DFT results

We ran transition-state theory on rev-vdW-DF2//r2SCAN+rVV10 (no better than guessing on published processes) on the initial uptake of bis(cyclopentadienyl)ruthenium with no inhibitor on OH-terminated amorphous WO3 (4.1 groups/nm², a model for natively oxidized W) compared to OH-terminated amorphous SiO2 (4.1 groups/nm²) (under 10 Pa of precursor) (remark: this method missed its lab check on sticking probabilities; first steps on ideal surfaces, not a film's selectivity; one patch of a glass that a learned potential made; the slab has a lower form; this approach missed its lab check on selectivity; uptake on oxidised W is rough) and found that its log₁₀ of the uptake selectivity ratio, oxidized W over SiO2, at 150 °C is 10.3, its log₁₀ of the uptake selectivity ratio, oxidized W over SiO2, at 250 °C is 7.5 and its log₁₀ of the uptake selectivity ratio, oxidized W over SiO2, at 350 °C is 5.6.